Calculated properties

[PBEsol] tetragonal diiron boride, at 16 GPa: softest optical mode frequency at q = 0 (negative if unstable) = 215.1 cm-1
[PET-OMat-S (machine-learned potential)] Ta₂NbRh₉ (space group P3̄m1): softest optical mode frequency at q = 0 (negative if unstable) = 95.59 cm-1
[r2SCAN] Sr₂OTe (space group P4/nmm): softest optical mode frequency at q = 0 (negative if unstable) = 49.29 cm-1
[PBEsol+D4] Ga₂NP (space group P4̄m2): softest optical mode frequency at q = 0 (negative if unstable) = 81.14 cm-1
[PBEsol] magnesium selenate (space group Pmn2₁): softest optical mode frequency at q = 0 (negative if unstable) = 118.0 cm-1, average ε∞ = 3.122, average lattice thermal conductivity at 300 K = 4.285 W m⁻¹ K⁻¹, isotopically pure lattice thermal conductivity κ_pure at 300 K, averaged over x, y and z = 4.325 W m⁻¹ K⁻¹, orientationally averaged refractive index in the long-wavelength limit = 1.767
[HSE06] AcSBr (space group P4/nmm): softest optical mode frequency at q = 0 (negative if unstable) = 60.00 cm-1
[PET-OMat-S (machine-learned potential)] NaCu3TiS4 (space group P-43m): softest optical mode frequency at q = 0 (negative if unstable) = 81.65 cm-1, average lattice thermal conductivity at 300 K = 1.649 W m⁻¹ K⁻¹, isotopically pure lattice thermal conductivity κ_pure at 300 K, averaged over x, y and z = 1.654 W m⁻¹ K⁻¹
[SevenNet-l3i5 (machine-learned potential)] Al₆GaP₄As₃ (space group R3m): softest optical mode frequency at q = 0 (negative if unstable) = 40.92 cm-1
[PBEsol] LaTi₂NiPd (space group I4mm): softest optical mode frequency at q = 0 (negative if unstable) = 109.5 cm-1
[PBEsol] ScAlCO (space group P63mc), +1.6% uniaxial strain along [1-100]: softest optical mode frequency at q = 0 (negative if unstable) = 122.1 cm-1, average lattice thermal conductivity at 300 K = 22.32 W m⁻¹ K⁻¹, κph(300 K) perpendicular to the c axis = 23.86 W m⁻¹ K⁻¹, lattice contribution to the c-axis thermal conductivity at 300 K = 19.24 W m⁻¹ K⁻¹, isotopically pure lattice thermal conductivity κ_pure at 300 K, averaged over x, y and z = 22.33 W m⁻¹ K⁻¹
[EAM (force field)] Zr2TiAu (space group P4/mmm), -0.8% biaxial strain in the (100) plane: softest optical mode frequency at q = 0 (negative if unstable) = 70.61 cm-1
[optB88-vdW] B11 TiAg (space group P4/nmm), +2.4% uniaxial strain along [110]: softest optical mode frequency at q = 0 (negative if unstable) = 84.52 cm-1
[r2SCAN] LiNbO3-type zinc metatitanate (space group R3c), +1.6% uniaxial strain along [1-100], other dimensions held: softest optical mode frequency at q = 0 (negative if unstable) = 122.0 cm-1, average ε∞ = 5.499, orientationally averaged refractive index in the long-wavelength limit = 2.345
[r2SCAN] MgZn3Se2Te2 (space group P3m1), at 8 GPa: softest optical mode frequency at q = 0 (negative if unstable) = 14.00 cm-1
[PBEsol] Rb₄RuO₄ (space group C2/m): softest optical mode frequency at q = 0 (negative if unstable) = 73.41 cm-1
[r2SCAN+D3(BJ)] Ca₃PBr₃ (space group Pm3̄m), -1.5% uniaxial strain along [001]: softest optical mode frequency at q = 0 (negative if unstable) = 40.52 cm-1, average ε∞ = 4.538, orientationally averaged refractive index in the long-wavelength limit = 2.130
[r2SCAN] Nb₂RuNiSn₂ (space group I4̄2d): softest optical mode frequency at q = 0 (negative if unstable) = 93.78 cm-1
[PET-MAD-S 1.6 (machine-learned potential)] BeZn₂S₃ (space group Imm2): softest optical mode frequency at q = 0 (negative if unstable) = 97.73 cm-1
[r2SCAN] L21 TiCu₂Al, -1.6% biaxial strain in the (001) plane: softest optical mode frequency at q = 0 (negative if unstable) = 147.1 cm-1
[PET-OMAD-S (machine-learned potential)] Li2PbSe2 (space group P-3m1): softest optical mode frequency at q = 0 (negative if unstable) = 63.02 cm-1
[PET-OMat-S (machine-learned potential)] CaSnS₂ (space group P4/mmm): softest optical mode frequency at q = 0 (negative if unstable) = -62.00 cm-1
[PBEsol] Ta₂Ti₂CN (space group Imm2): softest optical mode frequency at q = 0 (negative if unstable) = 139.6 cm-1, electron-phonon coupling constant λ = 0.460, electron mean free path at 300 K = 3.690 nm
[PET-OMat-S (machine-learned potential)] Hf2CrRh (space group P4/mmm): softest optical mode frequency at q = 0 (negative if unstable) = 86.71 cm-1
[PET-OMat-S (machine-learned potential)] BaSr₂O₃ (space group P3̄m1): softest optical mode frequency at q = 0 (negative if unstable) = 65.68 cm-1, average lattice thermal conductivity at 300 K = 3.340 W m⁻¹ K⁻¹, κph(300 K) perpendicular to the c axis = 3.588 W m⁻¹ K⁻¹, lattice contribution to the c-axis thermal conductivity at 300 K = 2.843 W m⁻¹ K⁻¹, isotopically pure lattice thermal conductivity κ_pure at 300 K, averaged over x, y and z = 3.346 W m⁻¹ K⁻¹